Computed values

Task: estimate the B3LYP-D4/C-PCM with no outer waters result for aqueous-phase [Ru(C2H3O2)3(H2O)3] (octahedral, doublet, ligand bound by 3 carboxyl O; ligand, in any protonation state: acetate).
Answer: distance from the most positive H to its bonded O atom 0.972 Å, ZPVE 602.9 kJ mol⁻¹ and ruthenium coordination number (CN) 6

Task: estimate the B3LYP-D4/C-PCM with no outer waters result for aqueous-phase [RuO3(C2H5NO2)(H2O)] (trigonal bipyramidal, triplet, ligand bound by 1 amine N, protonated at carboxyl O; ligand, in any protonation state: glycinate).
Answer: distance from the most positive H to its bonded O atom 0.974 Å, ZPVE 306.4 kJ mol⁻¹ and ruthenium coordination number (CN) 5

Q: What does B3LYP-D4/C-PCM with no outer waters give for [WO(C2HO4)(C2O4)2(H2O)]⁻ dissolved in water (pentagonal bipyramidal, singlet, ligand bound by 5 carboxyl O, protonated at carboxyl O; ligand, in any protonation state: oxalate)?
A: The distance from the most positive H to its bonded O atom is 0.976 Å, the ZPVE is 316.6 kJ mol⁻¹ and the tungsten coordination number (CN) is 7.

Task: estimate the B3LYP-D4/C-PCM with no outer waters result for aqueous [Co(C2H3O2)3(H2O)3]⁻ (octahedral, quartet, ligand bound by 3 carboxyl O; ligand, in any protonation state: acetate).
Answer: distance from the most positive H to its bonded O atom 0.969 Å, ZPVE 592.2 kJ mol⁻¹ and cobalt coordination number (CN) 6

Task: estimate the B3LYP-D4/C-PCM with no outer waters result for Pd(C3H4N2)2(H2O)2²⁺ (aq) (square planar, singlet, ligand bound by 2 ring N, protonated at ring N ×2; ligand, in any protonation state: pyrazole).
Answer: distance from the most positive H to its bonded O atom 0.975 Å, ZPVE 521.8 kJ mol⁻¹ and palladium coordination number (CN) 4

Task: estimate the B3LYP-D4/C-PCM with no outer waters result for the aqueous [Ce(C4H2O4)(H2O)8]⁺ ion (capped square antiprismatic, doublet, ligand bound by 1 carboxyl O; ligand, in any protonation state: maleate).
Answer: distance from the most positive H to its bonded O atom 0.970 Å, ZPVE 659.6 kJ mol⁻¹ and cerium coordination number (CN) 9

Task: estimate the B3LYP-D4/C-PCM with no outer waters result for [Mg(SO4)(OH)(H2O)4]⁻ dissolved in water (octahedral, singlet, ligand bound by 1 sulfuryl O; ligand, in any protonation state: sulfate).
Answer: distance from the most positive H to its bonded O atom 0.970 Å, ZPVE 335.4 kJ mol⁻¹ and magnesium coordination number (CN) 6

Q: What does B3LYP-D4/C-PCM with no outer waters give for the aqueous [VO(C2H3O2)(H2O)4]⁺ ion (distorted octahedral, doublet, ligand bound by 1 carboxyl O; ligand, in any protonation state: acetate)?
A: The distance from the most positive H to its bonded O atom is 0.972 Å, the ZPVE is 404.4 kJ mol⁻¹ and the vanadium coordination number (CN) is 6.

Q: What does B3LYP-D4/C-PCM with no outer waters give for [Ta(C3H4O3)(OH)4]⁻ dissolved in water (distorted octahedral, singlet, ligand bound by 1 alcohol O and 1 carboxyl O; ligand, in any protonation state: L-lactate)?
A: The distance from the most positive H to its bonded O atom is 0.967 Å, the ZPVE is 323.6 kJ mol⁻¹ and the tantalum coordination number (CN) is 6.

Task: estimate the B3LYP-D4/C-PCM with no outer waters result for [Ta(H3SiO4)2(OH)4]⁻ dissolved in water (octahedral, singlet, ligand bound by 2 O, protonated at O ×6; ligand, in any protonation state: silicate).
Answer: distance from the most positive H to its bonded O atom 0.969 Å, ZPVE 387.9 kJ mol⁻¹ and tantalum coordination number (CN) 6

Q: What does B3LYP-D4/C-PCM with no outer waters give for aqueous [Mn(H2PO4)(H2O)5]²⁺ (octahedral, quintet, ligand bound by 1 phosphoryl O, protonated at phosphoryl O ×2; ligand, in any protonation state: phosphate)?
A: The distance from the most positive H to its bonded O atom is 0.975 Å, the ZPVE is 429.3 kJ mol⁻¹ and the manganese coordination number (CN) is 6.

Q: What does B3LYP-D4/C-PCM with no outer waters give for aqueous [Sn(C10H12N2O8)(H2O)2] (square antiprismatic, singlet, ligand bound by 2 amine N and 4 carboxyl O; ligand, in any protonation state: ethylenediaminetetraacetate)?
A: The distance from the most positive H to its bonded O atom is 0.973 Å, the ZPVE is 761.4 kJ mol⁻¹ and the tin coordination number (CN) is 8.